Simulation summary

Interstitial Si in 4H-SiC [P63mc] (4H polytype, charge 0, Cs symmetry, local vibrational mode: the highest of 4 found about its light atoms, mainly a stretch of C-Si) was studied in r2SCAN (remark: further local modes may be missing), where its share of the mode's kinetic energy (on a C 1.77 Å from the defect's Si) equals 0.65, its share of the mode's kinetic energy (on the defect's Si) equals 0.14, its share of the mode's kinetic energy (on a nearby C) equals 0.08 and its share of the mode's kinetic energy (on a Si 2.14 Å from the defect's Si) equals 0.03. the polar Pca2₁ phase of Hf₀.₅Zr₀.₅O₂ with 6.25 cat.% Ge ((111) film at -1% biaxial strain, one quasi-random Hf15Zr15Ge2O64 cell, single domain, axis 1 the long one and 3 along the polarization as counted from fluorite) was studied in r2SCAN+rVV10, where its clamped-ion piezoelectric constant e33 equals 0.59 C/m², its internal-strain part of the piezoelectric constant e33 equals -2.61 C/m² and its clamped-ion elastic constant C33 equals 458 GPa. Within rev-vdW-DF2, CCCCC adsorbed on an aluminum-terminated γ-TiAl(110) slab (remark: this method missed its lab check) is found to have a formation energy (against CH4(g) and H2(g)) of 6.32 eV. the reaction SiCl2CH2CHCH2* → SiClCH2CHCH2* + Cl* on Si-terminated CoSi2(111) was studied in harmonic transition-state theory on rev-vdW-DF2 (remark: this method missed its lab check on barriers), where its log10 of the forward rate constant in s⁻¹ (200 °C) equals 8.4, its log10 of the forward rate constant in s⁻¹ (300 °C) equals 9.2, its log10 of the forward rate constant in s⁻¹ (400 °C) equals 9.7 and its log10 of the backward rate constant in s⁻¹ (300 °C, per site at unit coverages) equals 10.7. Fe at the Ti position in anatase titanium(IV) oxide (charge +2, spin 2, about Cs symmetry, nucleus: O with 1 Fe at 1.78 Å and 2 Ti at 2.03 to 2.06 Å, 1.78 Å from the atom with the most spin) was studied in HSE06 (remark: a lower, rearranged state exists), where its isotropic ¹⁷O hyperfine coupling a equals -2.18 MHz, its axial ¹⁷O hyperfine coupling b (A∥ = a + 2b) equals 6.47 MHz, its quadrupole coupling eQVzz/h of ¹⁷O equals -7.36 MHz, its field-gradient asymmetry η equals 0.23, its net spin on the atom (in its Voronoi cell) equals 0.030 electrons and its net s spin on the atom (in its PAW sphere) equals 0.001 electrons. Within RPBE, a homoepitaxial Ru adatom at the A step of Ru(0001) (square microfacet, In in every third edge site) (remark: the same calculation in r2SCAN+rVV10 missed its lab check on metal adatoms; the adatom is metastable, as it's lower once it enters or rearranges the surface; the added element's arrangement is assumed) is found to have an adsorption energy at the step's foot, from the free atom (negative if bound) of -5.705 eV. Within r2SCAN with semicore states, an O atom (bonded to 3 Ga at 1.84 to 1.98 Å) in amorphous indium gallium zinc oxide with an atomic ratio of In:Ga:Zn = 2:2:1 (defect-free, quenched sample 7) (remark: such values missed their lab check; a learned potential made the glass) is found to have a quadrupole coupling C_Q of ¹⁷O of 4.76 MHz. A Ga atom (neighbours O at 1.91, 1.98, 2.01, 2.03 and 2.29 Å; nearest metal Ga at 2.81 Å; 1.71 Å from the defect) with the most spin in its sphere at an O vacancy (charge +1; the missing O was bonded to 3 Ga; nearest metals Ga at 1.7 Å, Ga at 2.0 Å, Ga at 2.8 Å, Ga at 3.1 Å and Ga at 3.4 Å) in amorphous Ga₂O₃ was studied in r2SCAN (remark: a learned potential made the glass; it may ionize in a larger cell; this form is never the stable one in HSE06), where its net s spin on the atom (in its PAW sphere) equals 0.084 electrons, its net p spin on the atom (in its PAW sphere) equals 0.050 electrons and its net d spin on the atom (in its PAW sphere) equals 0.007 electrons. Within r2SCAN with spin–orbit coupling, lutetium nickel boride (LuNi₄B) [P6/mmm] (remark: not checked against measurements) is found to have a ballistic conductance per area (across the (0001) plane) of 0.657 ×10¹⁵ S/m², a ballistic conductance per area (across the (10-10) plane) of 0.357 ×10¹⁵ S/m², a ballistic conductance per area (across the (11-20) plane) of 0.361 ×10¹⁵ S/m², a ballistic conductance per area (across the (10-11) plane) of 0.504 ×10¹⁵ S/m² and a ballistic conductance per area (mean over all planes) of 0.498 ×10¹⁵ S/m². A Ga atom (with a share of the trapped electrons; neighbours O at 1.88, 1.99, 2.09 and 2.11 Å; nearest metal Zn at 2.41 Å; 4.67 Å from the defect) at interstitial H (charge -1; as a hydroxyl; nearest metals Zn at 2.5 Å, Zn at 2.6 Å, In at 2.6 Å, In at 2.8 Å and Ga at 2.9 Å) in amorphous InGaZnO₄ was studied in r2SCAN (remark: a learned potential made the glass; metals trap two of the electrons, and in HSE06 such forms are almost never as stable as charge +1; includes a lasting rearrangement of the glass), where its gain of s electrons in the atom's sphere (relative to the same atom without the defect) equals 0.12. MoI₄ on Si-terminated h-MoSi₂(101̄1) was studied in rev-vdW-DF2 (remark: the surface itself rearranges), where its zero-point energy change on adsorption equals 0.03 eV, its net Bader charge on the adsorbate equals -0.72 e, its work function change on adsorption (one adsorbate per 1.07 nm²) equals 0.01 eV and its highest harmonic wavenumber of the adsorbate equals 241 cm-1. Within PBEsol ΔSCF on r2SCAN+rVV10 geometries, a Cl atom (in Cl3Sn; bonded to Sn; one of 3 alike) of reacted SnCl4 (split into Cl3Sn (on Si) and Cl (on Si)) on H-terminated Si(100)-(2×1) (one H per dimer atom) (coverage 0.85 per nm²) (remark: its lab check passed, but had no case like this; other products may be lower) is found to have a core-level Cl 2p3/2 binding energy (from the vacuum level of the adsorbate-free surface, calibrated to one measured line) of 203.32 eV. the aqueous conversion of [In(NH3)3(OH)(H2O)2]²⁺ (octahedral, singlet) to [In(NH3)3(OH)(H2O)]²⁺ (trigonal bipyramidal, singlet) (balanced by liquid water) was studied in r2SCAN-D4/SMD//B3LYP-D4 with no outer waters (remark: not checked against measurements), where its standard Gibbs energy change at 25 °C equals 16.3 kJ/mol. Within r2SCAN with spin–orbit coupling + Boltzmann transport with a constant relaxation time, lutetium ruthenium boride (LuRu₃B₂) [P6/mmm] (r2SCAN structure) (remark: the same calculation in r2SCAN missed its lab check on Hall coefficients for a constant mean free path) is found to have an ordinary weak-field Hall coefficient at 295 K (negative if electron-like) (field along a) of 1.77 ×10⁻¹⁰ m³/C, an ordinary weak-field Hall coefficient at 295 K (negative if electron-like) (field along c) of 2.44 ×10⁻¹⁰ m³/C and an ordinary weak-field Hall coefficient at 295 K (negative if electron-like) (averaged over directions) of 1.99 ×10⁻¹⁰ m³/C. the gas-phase dissociative electron attachment e⁻ + AlOF2 → AlF2 + O⁻ was studied in B2GP-PLYP-D3(BJ)//ωB97X-D3(BJ) (remark: not checked against measurements), where its thermochemical threshold energy at 0 K equals 3.12 eV. A full inhibitor layer of octylphosphonic acid (bound by OctPO3H2 + NH2* → PC8H18O3* + NH3) on a-Si₃N₄ slab terminated by NH₂ (4.3 nm⁻²) and NH (4.3 nm⁻²) (1.16 nm² cell, 4.3 molecules per nm²) was studied in r2SCAN+rVV10 (remark: this method missed its lab check on layers' densities and losses; one patch of a glass that a learned potential made; the slab has a lower form), where its mean reaction energy per molecule equals -1.71 eV and its reaction energy of putting back the most weakly held molecule equals -1.69 eV.